Relaxed structures from a DFT study of these cases:
- tricarbonyl(trimethylenemethane)ruthenium adsorbed on 4H-SiC(0001), with one H on each top Si atom
- the reaction Ru(tmm)(CO)3 → Ru(tmm)(CO)2* + CO (Ru(tmm)(CO)3 = tricarbonyl(trimethylenemethane)ruthenium) on 4H-SiC(0001), with one H on each top Si atom
- the reaction Si-H* + Ru(tmm)(CO)3 → Si-Ru(CO)3(tmm·H)* (Ru(tmm)(CO)3 = tricarbonyl(trimethylenemethane)ruthenium) on 4H-SiC(0001), with one H on each top Si atom

They can include metastable forms and reference structures, such as a clean host or a free molecule. Learned potentials proposed many of the starting structures, and made any amorphous part.

A slab (C55H30O3RuSi48), relaxed in r2SCAN+rVV10 with the first 36 atoms held:
137
Lattice="10.6518 0 0 -5.3259 9.2248 0 0 0 30" pbc="T T F"
H 0 0 6
H 5.326 0 6
H 2.663 1.537 6
H 7.989 1.537 6
H 0 3.075 6
H 5.326 3.075 6
H -2.663 4.612 6
H 2.663 4.612 6
H 0 6.15 6
H 5.326 6.15 6
H -2.663 7.687 6
H 2.663 7.687 6
C 0 0 7.098
C 5.326 0 7.098
C 2.663 1.537 7.098
C 7.989 1.537 7.098
C 0 3.075 7.098
C 5.326 3.075 7.098
C -2.663 4.612 7.098
C 2.663 4.612 7.098
C 0 6.15 7.098
C 5.326 6.15 7.098
C -2.663 7.687 7.098
C 2.663 7.687 7.098
Si 3.551 0 7.729
Si 8.876 0 7.729
Si 0.888 1.537 7.729
Si 6.214 1.537 7.729
Si -1.775 3.075 7.729
Si 3.551 3.075 7.729
Si 0.888 4.612 7.729
Si 6.214 4.612 7.729
Si -1.775 6.15 7.729
Si 3.551 6.15 7.729
Si -4.438 7.687 7.729
Si 0.888 7.687 7.729
C 3.551 0 9.617
C 8.877 0 9.617
C 0.888 1.537 9.617
C 6.214 1.537 9.617
C -1.775 3.075 9.617
C 3.551 3.075 9.617
C 0.888 4.612 9.617
C 6.214 4.612 9.617
C -1.775 6.15 9.617
C 3.551 6.15 9.617
C -4.438 7.687 9.617
C 0.888 7.687 9.617
Si 0 0 10.246
Si 5.326 0 10.246
Si 2.663 1.537 10.246
Si 7.989 1.537 10.246
Si 0 3.075 10.246
Si 5.326 3.075 10.246
Si -2.663 4.612 10.246
Si 2.663 4.612 10.245
Si 0 6.15 10.246
Si 5.326 6.15 10.246
Si -2.663 7.687 10.246
Si 2.663 7.688 10.246
C 0 0 12.13
C 5.326 0 12.129
C 2.663 1.537 12.13
C 7.989 1.537 12.13
C 0 3.075 12.129
C 5.326 3.075 12.129
C -2.663 4.612 12.129
C 2.663 4.612 12.128
C 0 6.15 12.129
C 5.326 6.15 12.129
C -2.663 7.687 12.129
C 2.664 7.688 12.129
Si 1.775 0 12.764
Si 7.102 0 12.765
Si -0.888 1.537 12.765
Si 4.439 1.537 12.764
Si 1.776 3.075 12.764
Si 7.101 3.075 12.765
Si -0.888 4.612 12.763
Si 4.438 4.612 12.763
Si -3.551 6.15 12.763
Si 1.777 6.15 12.762
Si -0.888 7.688 12.763
Si 4.439 7.687 12.765
C 1.776 0 14.657
C 7.102 0 14.658
C -0.888 1.538 14.656
C 4.438 1.537 14.656
C 1.775 3.075 14.657
C 7.101 3.075 14.658
C -0.887 4.613 14.656
C 4.438 4.612 14.653
C -3.551 6.15 14.656
C 1.777 6.15 14.652
C -0.888 7.687 14.655
C 4.439 7.687 14.658
Si 0 0.001 15.276
Si 5.326 0 15.273
Si 2.664 1.537 15.273
Si 7.989 1.538 15.276
Si 0 3.075 15.271
Si 5.324 3.076 15.273
Si -2.663 4.613 15.273
Si 2.664 4.613 15.271
Si 5.326 6.148 15.273
Si 0.003 6.15 15.266
Si -2.663 7.687 15.271
Si 2.664 7.687 15.274
H 0 0.005 16.765
H 2.664 1.536 16.764
H 7.991 1.539 16.766
H -0.003 3.078 16.764
H 5.316 3.078 16.761
H -2.662 4.618 16.764
H 2.663 4.616 16.762
H 5.327 6.137 16.762
H 0.016 6.152 16.754
H -2.663 7.685 16.763
H 2.662 7.683 16.765
H -0.003 9.222 16.765
H -0.902 5.035 18.801
H -1.225 6.844 18.792
O 5.806 7.645 19.146
O 6.655 3.03 19.161
C -1.226 5.914 19.346
C 6.968 4.004 19.674
C 6.448 6.852 19.663
Ru -3.083 5.588 20.561
C -1.044 5.953 20.763
H -0.89 3.796 20.93
H -1.644 8.033 20.909
C -1.216 4.7 21.429
C -1.64 7.076 21.417
C 6.47 5.397 22.113
H -1.204 4.679 22.512
H -1.638 7.112 22.499
O 5.849 5.287 23.068

A slab (C55H30O3RuSi48), relaxed in r2SCAN+rVV10 with the first 36 atoms held:
137
Lattice="10.6518 0 0 -5.3259 9.2248 0 0 0 30" pbc="T T F"
H 0 0 6
H 5.326 0 6
H 2.663 1.537 6
H 7.989 1.537 6
H 0 3.075 6
H 5.326 3.075 6
H -2.663 4.612 6
H 2.663 4.612 6
H 0 6.15 6
H 5.326 6.15 6
H -2.663 7.687 6
H 2.663 7.687 6
C 0 0 7.098
C 5.326 0 7.098
C 2.663 1.537 7.098
C 7.989 1.537 7.098
C 0 3.075 7.098
C 5.326 3.075 7.098
C -2.663 4.612 7.098
C 2.663 4.612 7.098
C 0 6.15 7.098
C 5.326 6.15 7.098
C -2.663 7.687 7.098
C 2.663 7.687 7.098
Si 3.551 0 7.729
Si 8.876 0 7.729
Si 0.888 1.537 7.729
Si 6.214 1.537 7.729
Si -1.775 3.075 7.729
Si 3.551 3.075 7.729
Si 0.888 4.612 7.729
Si 6.214 4.612 7.729
Si -1.775 6.15 7.729
Si 3.551 6.15 7.729
Si -4.438 7.687 7.729
Si 0.888 7.687 7.729
C 3.551 0 9.617
C 8.877 0 9.617
C 0.888 1.537 9.617
C 6.214 1.537 9.617
C -1.775 3.075 9.617
C 3.551 3.075 9.617
C 0.888 4.612 9.617
C 6.214 4.612 9.617
C -1.775 6.15 9.617
C 3.551 6.15 9.617
C -4.438 7.687 9.617
C 0.888 7.687 9.617
Si 0 0 10.246
Si 5.326 0 10.246
Si 2.663 1.537 10.246
Si 7.989 1.537 10.246
Si 0 3.075 10.246
Si 5.326 3.075 10.246
Si -2.663 4.612 10.245
Si 2.663 4.612 10.247
Si 0 6.15 10.246
Si 5.326 6.15 10.246
Si -2.663 7.687 10.246
Si 2.663 7.687 10.246
C 0 0 12.129
C 5.326 0 12.129
C 2.663 1.537 12.129
C 7.989 1.537 12.129
C 0 3.075 12.13
C 5.326 3.075 12.13
C -2.663 4.612 12.128
C 2.663 4.612 12.13
C 0 6.15 12.129
C 5.325 6.149 12.129
C -2.663 7.688 12.128
C 2.663 7.687 12.13
Si 1.776 0 12.764
Si 7.101 -0.001 12.764
Si -0.887 1.537 12.764
Si 4.438 1.537 12.764
Si 1.776 3.075 12.765
Si 7.102 3.075 12.762
Si -0.888 4.612 12.763
Si 4.438 4.612 12.766
Si 1.775 6.149 12.765
Si -3.551 6.15 12.761
Si -0.887 7.687 12.763
Si 4.438 7.687 12.765
C 1.775 0 14.656
C 7.101 -0.001 14.656
C -0.887 1.537 14.656
C 4.438 1.537 14.656
C 1.775 3.075 14.657
C 7.102 3.075 14.654
C -0.888 4.612 14.656
C 4.439 4.612 14.66
C 1.775 6.15 14.657
C -3.551 6.151 14.65
C -0.887 7.687 14.655
C 4.438 7.687 14.657
Si 0.001 -0.001 15.274
Si 5.325 0 15.273
Si 2.663 1.537 15.276
Si 7.989 1.537 15.268
Si 0 3.075 15.272
Si 5.328 3.073 15.273
Si -2.665 4.615 15.268
Si 2.663 4.612 15.277
Si -0.001 6.15 15.272
Si 5.328 6.15 15.274
Si -2.663 7.686 15.271
Si 2.663 7.687 15.274
H 0.001 0 16.765
H 5.326 -0.001 16.764
H 2.664 1.537 16.766
H 7.988 1.533 16.759
H -0.003 3.074 16.764
H 5.338 3.066 16.763
H 2.658 4.613 16.766
H 7.976 4.627 16.757
H -0.004 6.148 16.764
H 5.337 6.155 16.764
H -2.663 7.682 16.759
H 2.663 7.688 16.765
H 7.984 2.959 18.716
H -1.363 4.241 18.889
O 4.513 4.418 19.097
C 8.495 3.668 19.355
O -2.812 7.638 19.474
C 5.492 4.617 19.656
C -3.105 6.615 19.896
Ru 7.115 4.901 20.628
H 6.868 2.057 20.719
C 8.563 3.41 20.759
H -0.728 5.059 21.124
C 7.403 2.786 21.315
C -1.535 4.47 21.542
C 6.278 5.551 22.218
H 7.341 2.662 22.389
H -1.557 4.388 22.621
O 5.807 5.911 23.196

A slab (C55H30O3RuSi48), relaxed in r2SCAN+rVV10 with the first 36 atoms held:
137
Lattice="10.6518 0 0 -5.3259 9.2248 0 0 0 30" pbc="T T F"
H 0 0 6
H 5.326 0 6
H 2.663 1.537 6
H 7.989 1.537 6
H 0 3.075 6
H 5.326 3.075 6
H -2.663 4.612 6
H 2.663 4.612 6
H 0 6.15 6
H 5.326 6.15 6
H -2.663 7.687 6
H 2.663 7.687 6
C 0 0 7.098
C 5.326 0 7.098
C 2.663 1.537 7.098
C 7.989 1.537 7.098
C 0 3.075 7.098
C 5.326 3.075 7.098
C -2.663 4.612 7.098
C 2.663 4.612 7.098
C 0 6.15 7.098
C 5.326 6.15 7.098
C -2.663 7.687 7.098
C 2.663 7.687 7.098
Si 3.551 0 7.729
Si 8.876 0 7.729
Si 0.888 1.537 7.729
Si 6.214 1.537 7.729
Si -1.775 3.075 7.729
Si 3.551 3.075 7.729
Si 0.888 4.612 7.729
Si 6.214 4.612 7.729
Si -1.775 6.15 7.729
Si 3.551 6.15 7.729
Si -4.438 7.687 7.729
Si 0.888 7.687 7.729
C 3.551 0 9.617
C 8.877 0 9.617
C 0.888 1.537 9.617
C 6.214 1.537 9.617
C -1.775 3.075 9.617
C 3.551 3.075 9.617
C 0.888 4.612 9.617
C 6.214 4.612 9.617
C -1.775 6.15 9.617
C 3.551 6.15 9.617
C -4.438 7.687 9.617
C 0.888 7.687 9.617
Si 0 0 10.246
Si 5.326 0 10.246
Si 2.663 1.537 10.246
Si 7.989 1.537 10.246
Si 0 3.075 10.246
Si 5.326 3.075 10.246
Si -2.663 4.612 10.246
Si 2.663 4.612 10.246
Si 0 6.15 10.246
Si 5.326 6.15 10.246
Si -2.663 7.687 10.246
Si 2.663 7.687 10.245
C 0.001 0 12.129
C 5.326 0 12.129
C 2.663 1.538 12.13
C 7.989 1.537 12.129
C 0.001 3.075 12.129
C 5.326 3.075 12.129
C -2.663 4.613 12.13
C 2.663 4.612 12.129
C 0 6.15 12.129
C 5.326 6.15 12.129
C -2.663 7.687 12.13
C 2.664 7.687 12.128
Si 1.776 0 12.765
Si 7.101 -0.001 12.762
Si -0.886 1.537 12.763
Si 4.438 1.537 12.764
Si 1.776 3.075 12.765
Si 7.102 3.075 12.763
Si -0.887 4.612 12.764
Si 4.438 4.612 12.763
Si 1.776 6.15 12.763
Si -3.551 6.15 12.765
Si -0.887 7.687 12.764
Si 4.439 7.687 12.764
C 1.776 0 14.656
C 7.102 -0.001 14.654
C -0.886 1.537 14.654
C 4.439 1.538 14.656
C 1.775 3.075 14.657
C 7.102 3.075 14.656
C -0.887 4.613 14.657
C 4.438 4.612 14.654
C -3.551 6.15 14.658
C 1.775 6.15 14.655
C -0.887 7.688 14.656
C 4.438 7.687 14.656
Si 0.001 -0.001 15.274
Si 5.327 0.001 15.271
Si 2.663 1.537 15.276
Si 7.991 1.536 15.266
Si 0 3.074 15.273
Si 5.326 3.075 15.272
Si -2.663 4.613 15.272
Si 2.663 4.614 15.273
Si 5.324 6.148 15.273
Si 0.001 6.15 15.273
Si -2.662 7.688 15.276
Si 2.663 7.687 15.272
H -0.001 0 16.764
H 5.331 0.003 16.763
H 2.665 1.536 16.766
H 7.998 1.526 16.755
H -0.005 3.073 16.764
H 5.329 3.078 16.764
H -2.664 4.613 16.764
H 2.662 4.621 16.761
H 0.001 6.15 16.764
H 5.315 6.143 16.762
H -2.658 7.691 16.764
H 2.662 7.689 16.763
H 6.634 1.833 18.822
H 8.015 3.044 18.785
O 6.819 6.58 19.124
O 3.319 3.457 19.177
C 7.222 2.573 19.352
C 6.482 5.617 19.644
C 4.319 3.695 19.681
Ru 5.99 4.009 20.556
C 7.36 2.457 20.769
H -1.823 4.049 20.884
H 5.596 1.21 20.965
C 8.017 3.556 21.405
C 6.204 1.964 21.45
C 5.26 4.869 22.099
H 6.199 1.957 22.533
H 8.056 3.587 22.487
O 4.839 5.359 23.043

A slab (C55H30O3RuSi48), relaxed in r2SCAN+rVV10 with the first 36 atoms held:
137
Lattice="10.6518 0 0 -5.3259 9.2248 0 0 0 30" pbc="T T F"
H 0 0 6
H 5.326 0 6
H 2.663 1.537 6
H 7.989 1.537 6
H 0 3.075 6
H 5.326 3.075 6
H -2.663 4.612 6
H 2.663 4.612 6
H 0 6.15 6
H 5.326 6.15 6
H -2.663 7.687 6
H 2.663 7.687 6
C 0 0 7.098
C 5.326 0 7.098
C 2.663 1.537 7.098
C 7.989 1.537 7.098
C 0 3.075 7.098
C 5.326 3.075 7.098
C -2.663 4.612 7.098
C 2.663 4.612 7.098
C 0 6.15 7.098
C 5.326 6.15 7.098
C -2.663 7.687 7.098
C 2.663 7.687 7.098
Si 3.551 0 7.729
Si 8.876 0 7.729
Si 0.888 1.537 7.729
Si 6.214 1.537 7.729
Si -1.775 3.075 7.729
Si 3.551 3.075 7.729
Si 0.888 4.612 7.729
Si 6.214 4.612 7.729
Si -1.775 6.15 7.729
Si 3.551 6.15 7.729
Si -4.438 7.687 7.729
Si 0.888 7.687 7.729
C 3.551 0 9.617
C 8.877 0 9.617
C 0.888 1.538 9.617
C 6.214 1.537 9.617
C -1.775 3.075 9.617
C 3.551 3.075 9.617
C 0.888 4.612 9.617
C 6.214 4.612 9.617
C -1.775 6.15 9.617
C 3.551 6.15 9.617
C -4.438 7.687 9.617
C 0.888 7.687 9.617
Si 0 0 10.246
Si 5.326 0 10.246
Si 2.663 1.538 10.246
Si 7.989 1.537 10.246
Si 0 3.075 10.246
Si 5.326 3.075 10.246
Si -2.663 4.612 10.246
Si 2.663 4.612 10.246
Si 0 6.15 10.246
Si 5.326 6.15 10.246
Si -2.663 7.687 10.246
Si 2.663 7.687 10.246
C 0 0 12.129
C 5.326 0 12.13
C 2.664 1.538 12.129
C 7.989 1.537 12.13
C 0 3.075 12.13
C 5.326 3.075 12.129
C -2.663 4.612 12.13
C 2.663 4.612 12.128
C 0 6.15 12.129
C 5.326 6.15 12.129
C -2.663 7.687 12.129
C 2.663 7.688 12.129
Si 1.776 0 12.763
Si 7.102 0 12.765
Si -0.887 1.538 12.765
Si 4.439 1.538 12.764
Si 1.775 3.075 12.764
Si 7.101 3.075 12.764
Si -0.887 4.612 12.765
Si 4.438 4.612 12.762
Si -3.551 6.15 12.764
Si 1.775 6.15 12.763
Si -0.887 7.687 12.764
Si 4.438 7.688 12.763
C 1.776 0.001 14.654
C 7.102 0 14.658
C -0.887 1.537 14.658
C 4.439 1.538 14.658
C 1.775 3.075 14.656
C 7.101 3.075 14.657
C -0.887 4.612 14.657
C 4.438 4.612 14.653
C 1.775 6.15 14.654
C -3.551 6.15 14.657
C -0.887 7.687 14.656
C 4.438 7.688 14.654
Si 0.002 -0.001 15.272
Si 5.327 0 15.274
Si 2.663 1.538 15.273
Si 7.989 1.537 15.276
Si 0.001 3.075 15.276
Si 5.326 3.077 15.272
Si -2.663 4.612 15.272
Si 2.663 4.613 15.271
Si 0.001 6.15 15.273
Si 5.323 6.15 15.269
Si -2.663 7.689 15.269
Si 2.663 7.686 15.273
H 2.661 1.536 16.764
H 7.987 1.54 16.766
H 0.002 3.075 16.766
H 5.325 3.082 16.764
H -2.662 4.613 16.763
H 2.666 4.615 16.759
H 0.002 6.15 16.764
H 5.308 6.152 16.759
H -2.661 7.693 16.76
H 2.663 7.678 16.763
H -5.314 9.218 16.761
H 0 9.224 16.765
H -3.823 6.76 18.707
H 6.359 4.993 18.883
O 3.835 9.054 19.114
C 6.468 5.965 19.348
O 2.706 4.561 19.492
C 4.154 8.104 19.666
C 3.447 5.327 19.91
Ru 4.723 6.554 20.633
C 6.736 6.034 20.75
H -3.579 8.176 20.707
H 5.98 4.035 21.122
C -3.943 7.351 21.306
C 6.095 5.028 21.538
C 3.753 6.958 22.229
H -3.859 7.466 22.379
H 6.162 5.089 22.617
O 3.211 7.192 23.209

A slab (C55H30O3RuSi48), relaxed in r2SCAN+rVV10 with the first 36 atoms held:
137
Lattice="10.6518 0 0 -5.3259 9.2248 0 0 0 30" pbc="T T F"
H 0 0 6
H 5.326 0 6
H 2.663 1.537 6
H 7.989 1.537 6
H 0 3.075 6
H 5.326 3.075 6
H -2.663 4.612 6
H 2.663 4.612 6
H 0 6.15 6
H 5.326 6.15 6
H -2.663 7.687 6
H 2.663 7.687 6
C 0 0 7.098
C 5.326 0 7.098
C 2.663 1.537 7.098
C 7.989 1.537 7.098
C 0 3.075 7.098
C 5.326 3.075 7.098
C -2.663 4.612 7.098
C 2.663 4.612 7.098
C 0 6.15 7.098
C 5.326 6.15 7.098
C -2.663 7.687 7.098
C 2.663 7.687 7.098
Si 3.551 0 7.729
Si 8.876 0 7.729
Si 0.888 1.537 7.729
Si 6.214 1.537 7.729
Si -1.775 3.075 7.729
Si 3.551 3.075 7.729
Si 0.888 4.612 7.729
Si 6.214 4.612 7.729
Si -1.775 6.15 7.729
Si 3.551 6.15 7.729
Si -4.438 7.687 7.729
Si 0.888 7.687 7.729
C 3.551 0 9.617
C 8.876 0 9.617
C 0.888 1.537 9.617
C 6.214 1.537 9.617
C -1.775 3.075 9.617
C 3.551 3.075 9.617
C 0.888 4.612 9.617
C 6.214 4.612 9.617
C -1.775 6.15 9.617
C 3.551 6.15 9.617
C -4.438 7.687 9.617
C 0.888 7.687 9.617
Si 0 0 10.246
Si 5.326 0 10.246
Si 2.663 1.537 10.245
Si 7.989 1.538 10.246
Si 0 3.075 10.246
Si 5.326 3.075 10.246
Si -2.663 4.612 10.246
Si 2.663 4.612 10.246
Si 0 6.15 10.246
Si 5.326 6.15 10.246
Si -2.663 7.687 10.246
Si 2.663 7.687 10.246
C 0 0 12.13
C 5.326 0 12.129
C 2.663 1.537 12.128
C 7.989 1.538 12.129
C 0 3.075 12.129
C 5.326 3.076 12.129
C -2.663 4.612 12.13
C 2.663 4.613 12.129
C 0 6.15 12.129
C 5.326 6.15 12.13
C -2.663 7.687 12.129
C 2.663 7.687 12.129
Si 1.775 0 12.764
Si 7.101 0 12.763
Si -0.888 1.537 12.764
Si 4.438 1.538 12.762
Si 1.775 3.075 12.762
Si 7.101 3.075 12.765
Si -0.888 4.612 12.765
Si 4.438 4.613 12.765
Si -3.551 6.15 12.765
Si 1.775 6.15 12.764
Si -0.888 7.687 12.763
Si 4.438 7.687 12.765
C 1.775 0 14.657
C 7.101 0 14.655
C -0.888 1.537 14.656
C 4.437 1.539 14.652
C 1.775 3.074 14.652
C 7.101 3.075 14.657
C -0.887 4.612 14.658
C 4.438 4.613 14.658
C 1.775 6.15 14.656
C -3.551 6.15 14.656
C -0.888 7.687 14.656
C 4.438 7.687 14.657
Si -0.001 0 15.274
Si 5.325 0.003 15.266
Si 2.663 1.538 15.271
Si 7.989 1.538 15.273
Si 0.002 3.074 15.273
Si 5.325 3.075 15.274
Si -2.663 4.613 15.276
Si 2.661 4.611 15.272
Si 0 6.15 15.273
Si 5.326 6.15 15.276
Si -2.663 7.687 15.271
Si 2.662 7.687 15.272
H 5.32 0.014 16.754
H 10.65 0 16.765
H 2.665 1.539 16.762
H 7.988 1.534 16.764
H 0.01 3.067 16.761
H 5.323 3.072 16.764
H -2.665 4.615 16.765
H 2.652 4.605 16.762
H 0.005 6.154 16.765
H 5.329 6.151 16.765
H -2.66 7.687 16.763
H 2.658 7.688 16.764
H -0.68 7.895 18.803
H 1.043 8.533 18.841
O -0.851 4.193 19.111
O 3.557 5.828 19.169
C 0.23 8.05 19.37
C -0.176 4.951 19.64
C 2.542 5.96 19.68
Ru 0.87 6.261 20.561
C 0.145 8.199 20.789
H -1.794 7.233 20.9
H 2.238 8.733 20.986
C -0.859 7.4 21.42
C 1.402 8.241 21.468
C 1.24 5.189 22.1
H -0.905 7.378 22.502
H 1.411 8.237 22.551
O 1.446 4.583 23.048

A slab (C55H30O3RuSi48), relaxed in r2SCAN+rVV10 with the first 36 atoms held:
137
Lattice="10.6518 0 0 -5.3259 9.2248 0 0 0 30" pbc="T T F"
H 0 0 6
H 5.326 0 6
H 2.663 1.537 6
H 7.989 1.537 6
H 0 3.075 6
H 5.326 3.075 6
H -2.663 4.612 6
H 2.663 4.612 6
H 0 6.15 6
H 5.326 6.15 6
H -2.663 7.687 6
H 2.663 7.687 6
C 0 0 7.098
C 5.326 0 7.098
C 2.663 1.537 7.098
C 7.989 1.537 7.098
C 0 3.075 7.098
C 5.326 3.075 7.098
C -2.663 4.612 7.098
C 2.663 4.612 7.098
C 0 6.15 7.098
C 5.326 6.15 7.098
C -2.663 7.687 7.098
C 2.663 7.687 7.098
Si 3.551 0 7.729
Si 8.876 0 7.729
Si 0.888 1.537 7.729
Si 6.214 1.537 7.729
Si -1.775 3.075 7.729
Si 3.551 3.075 7.729
Si 0.888 4.612 7.729
Si 6.214 4.612 7.729
Si -1.775 6.15 7.729
Si 3.551 6.15 7.729
Si -4.438 7.687 7.729
Si 0.888 7.687 7.729
C 3.551 0 9.617
C 8.877 0 9.617
C 0.888 1.537 9.617
C 6.214 1.537 9.617
C -1.775 3.075 9.617
C 3.551 3.075 9.617
C 0.888 4.612 9.617
C 6.214 4.612 9.617
C -1.775 6.15 9.617
C 3.551 6.15 9.617
C -4.438 7.687 9.617
C 0.888 7.687 9.617
Si 0.001 0 10.246
Si 5.326 0 10.246
Si 2.663 1.537 10.246
Si 7.989 1.537 10.246
Si 0 3.075 10.245
Si 5.326 3.075 10.246
Si -2.663 4.612 10.246
Si 2.663 4.612 10.246
Si 0 6.15 10.246
Si 5.326 6.15 10.246
Si -2.663 7.687 10.246
Si 2.663 7.687 10.246
C 0.001 0 12.129
C 5.326 0 12.129
C 2.663 1.537 12.129
C 7.99 1.537 12.129
C 0 3.075 12.128
C 5.326 3.075 12.129
C -2.662 4.612 12.129
C 2.664 4.613 12.129
C 0 6.15 12.13
C 5.326 6.15 12.13
C -2.662 7.687 12.13
C 2.664 7.687 12.129
Si 1.776 0 12.765
Si 7.102 0 12.763
Si -0.886 1.537 12.762
Si 4.439 1.537 12.763
Si 1.775 3.075 12.763
Si 7.102 3.075 12.763
Si -0.887 4.612 12.764
Si 4.439 4.612 12.765
Si -3.55 6.15 12.764
Si 1.776 6.15 12.764
Si -0.887 7.687 12.765
Si 4.439 7.687 12.765
C 1.776 0 14.658
C 7.102 0 14.655
C -0.885 1.537 14.653
C 4.439 1.538 14.655
C 1.775 3.075 14.653
C 7.102 3.075 14.655
C -0.887 4.612 14.658
C 4.439 4.612 14.658
C -3.55 6.15 14.656
C 1.776 6.151 14.656
C -0.887 7.688 14.657
C 4.439 7.688 14.658
Si 0.001 0 15.274
Si 5.327 0.001 15.271
Si 2.663 1.539 15.272
Si 7.992 1.537 15.266
Si 0.001 3.074 15.271
Si 5.326 3.074 15.273
Si -2.663 4.612 15.271
Si 2.662 4.612 15.273
Si 5.327 6.15 15.276
Si 0.001 6.151 15.274
Si -2.663 7.687 15.276
Si 2.663 7.687 15.273
H -0.001 0.004 16.765
H 5.329 0.003 16.763
H 8.003 1.536 16.754
H 2.664 1.55 16.762
H 0 3.072 16.762
H 5.329 3.067 16.764
H 2.654 4.609 16.761
H 7.984 4.609 16.763
H 0 6.152 16.765
H 5.329 6.151 16.766
H -2.664 7.682 16.765
H 2.66 7.691 16.765
H 7.178 2.649 18.839
H 6.831 0.844 18.855
O 3.183 0.096 19.148
O 4.109 4.712 19.105
C 6.829 1.785 19.393
C 4.391 3.737 19.633
C 3.828 0.892 19.657
Ru 4.948 2.156 20.556
C 6.976 1.768 20.814
H 7.156 3.926 20.949
H 1.018 8.925 20.98
C 6.349 0.665 21.472
C 6.806 3.035 21.455
C 3.81 2.388 22.074
H 6.791 3.075 22.537
H 6.322 0.649 22.555
O 3.159 2.521 23.005

A slab (C55H30O3RuSi48), relaxed in r2SCAN+rVV10 with the first 36 atoms held:
137
Lattice="10.6518 0 0 -5.3259 9.2248 0 0 0 30" pbc="T T F"
H 0 0 6
H 5.326 0 6
H 2.663 1.537 6
H 7.989 1.537 6
H 0 3.075 6
H 5.326 3.075 6
H -2.663 4.612 6
H 2.663 4.612 6
H 0 6.15 6
H 5.326 6.15 6
H -2.663 7.687 6
H 2.663 7.687 6
C 0 0 7.098
C 5.326 0 7.098
C 2.663 1.537 7.098
C 7.989 1.537 7.098
C 0 3.075 7.098
C 5.326 3.075 7.098
C -2.663 4.612 7.098
C 2.663 4.612 7.098
C 0 6.15 7.098
C 5.326 6.15 7.098
C -2.663 7.687 7.098
C 2.663 7.687 7.098
Si 3.551 0 7.729
Si 8.876 0 7.729
Si 0.888 1.537 7.729
Si 6.214 1.537 7.729
Si -1.775 3.075 7.729
Si 3.551 3.075 7.729
Si 0.888 4.612 7.729
Si 6.214 4.612 7.729
Si -1.775 6.15 7.729
Si 3.551 6.15 7.729
Si -4.438 7.687 7.729
Si 0.888 7.687 7.729
C 8.876 0.002 9.618
C 0.886 1.533 9.615
C 6.212 1.541 9.617
C -1.778 3.078 9.617
C 3.553 3.075 9.615
C 0.892 4.611 9.615
C 6.212 4.615 9.621
C -1.776 6.148 9.616
C 3.554 6.151 9.619
C 0.893 7.687 9.615
C 6.212 7.685 9.62
C -1.776 9.22 9.615
Si 5.328 -0.001 10.238
Si 2.663 1.535 10.236
Si 7.987 1.541 10.245
Si 0 3.073 10.237
Si 2.669 4.612 10.247
Si 0.002 6.149 10.236
Si -2.665 7.682 10.247
Si 5.326 3.079 10.251
Si 7.985 4.615 10.252
Si 5.325 6.151 10.258
Si 2.669 7.688 10.25
Si 5.323 9.22 10.25
C 5.328 -0.001 12.116
C 2.664 1.535 12.111
C 7.987 1.542 12.129
C -0.001 3.072 12.114
C 5.325 3.081 12.14
C 2.671 4.612 12.131
C 7.983 4.617 12.141
C 0.002 6.149 12.112
C 5.325 6.151 12.15
C -2.666 7.68 12.132
C 2.672 7.688 12.138
C 5.321 9.217 12.138
Si 1.777 0 12.748
Si 4.437 1.534 12.746
Si 1.775 3.07 12.742
Si -0.884 4.613 12.746
Si 1.774 6.15 12.748
Si -0.884 7.685 12.745
Si 7.102 0.001 12.756
Si 9.763 1.538 12.756
Si 7.1 3.077 12.774
Si 4.444 4.623 12.797
Si 7.088 6.151 12.8
Si 4.445 7.676 12.809
C 1.78 0.002 14.628
C 7.099 0.005 14.644
C -0.89 1.541 14.644
C 4.433 1.526 14.628
C 1.771 3.064 14.623
C -0.874 4.612 14.626
C 1.772 6.149 14.628
C -0.877 7.685 14.629
C 7.099 3.08 14.68
C 4.44 4.621 14.708
C 7.088 6.154 14.713
C 4.445 7.676 14.735
Si 2.663 1.536 15.244
Si 0.003 3.076 15.248
Si 2.643 4.604 15.237
Si 0.003 6.149 15.246
Si -2.647 7.701 15.246
Si 0.016 0.016 15.259
Si 7.991 1.533 15.272
Si 5.306 3.057 15.263
Si -2.637 4.622 15.261
Si 2.642 7.684 15.262
Si -0.002 9.222 15.251
Si 5.327 6.137 15.513
H 5.315 0.001 16.744
H 0.111 0.121 16.736
H 2.665 1.544 16.738
H 5.233 2.956 16.742
H 0.009 3.086 16.741
H -2.502 4.638 16.736
H 2.528 4.579 16.702
H -0.001 6.146 16.739
H 2.512 7.662 16.741
H -2.567 7.795 16.716
H 8.005 1.51 16.761
Ru 5.37 6.082 18.24
C 6.335 4.405 18.314
C 4.428 7.772 18.326
H 2.86 4.357 18.488
O 6.956 3.484 18.584
C -3.647 6.934 18.604
O 3.888 8.733 18.623
C 3.299 5.242 18.923
H 2.668 6.122 18.896
O -2.727 7.407 19.101
H 4.398 2.913 19.617
C 4.234 5.045 19.958
C 4.54 3.646 20.412
C 4.942 6.14 20.491
H 4.451 7.094 20.635
H 5.543 3.546 20.822
H 3.829 3.409 21.208
H 5.76 5.94 21.172
